DFT results

- monoclinic InGa3Se4 (space group P2/m, No. 10): PET-MAD-S 1.6+D3(BJ) (machine-learned potential) bulk modulus B 31 GPa
- hexagonal TaMoSi (space group P-62m, No. 189): PBEsol bulk modulus B 245 GPa
- hexagonal Nb2CuZn3 (space group P6_3/mmc, No. 194): PBEsol bulk modulus B 165 GPa
- tetragonal Sc4Rh8Zn2CdGa (space group I4/mmm, No. 139): PET-MAD-S 1.6 (machine-learned potential) bulk modulus B 156 GPa
- Sr2MgBi2 (space group Cmc21): PBEsol bulk modulus B 29 GPa
- monoclinic Ba3CaAu2O4Cl2 (space group Pm, No. 6): r²SCAN bulk modulus B 48 GPa
- RuCo4Al2Si3 (space group Amm2): PET-OMat-S (machine-learned potential) bulk modulus B 204 GPa
- monoclinic BaSrCa4O6 (space group C2/m, No. 12): MACE-MPA-0 (machine-learned potential) bulk modulus B 89 GPa
- triclinic Sc8Te7Se5 (space group P1, No. 1): MACE-MPA-0 (machine-learned potential) bulk modulus B 34 GPa
- orthorhombic RuBiO4 (space group Cmcm, No. 63): SevenNet-0 (machine-learned potential) bulk modulus B 95 GPa
- SrTiF6 (space group R-3m): PBEsol bulk modulus B 63 GPa
- monoclinic Fe3Pd3PtNi2 (space group Cm, No. 8): EAM (force field) bulk modulus B 162 GPa
- TiSn4S5Se5 (space group Cm): rVV10 bulk modulus B 34 GPa
- ScMo2Al4 (space group I4/mmm): PET-OMAD-S (machine-learned potential) bulk modulus B 131 GPa
- orthorhombic Ti2TaAl3 (space group Cmmm, No. 65): PBEsol bulk modulus B 135 GPa
- cubic Sr6AlGaO2 (space group Fm-3m, No. 225): MACE-MPA-0 (machine-learned potential) bulk modulus B 38 GPa
- tetragonal ZnCuO2 (space group P4/mmm, No. 123): PBEsol bulk modulus B 196 GPa
- Ca2Ag2Al3Ga3 (space group C2): PET-MAD-S 1.6 (machine-learned potential) bulk modulus B 66 GPa
- hexagonal Ta2Fe3Co (space group P6_3/mmc, No. 194): EAM (force field) bulk modulus B 213 GPa
- trigonal Sr3Ga3Si2SbO14 (space group P321, No. 150): PBEsol bulk modulus B 106 GPa
- monoclinic Al4SeS3Te2 (space group Cm, No. 8): PBEsol bulk modulus B 27 GPa
- monoclinic Ge2Sn2SeSTe2 (space group Pm, No. 6): PET-OMAD-S (machine-learned potential) bulk modulus B 39 GPa
- trigonal BaSrAg2Zn2 (space group P-3m1, No. 164): PET-OMAD-S (machine-learned potential) bulk modulus B 38 GPa
- rhombohedral Pt3AuSb8 (space group R-3, No. 148): PBEsol bulk modulus B 110 GPa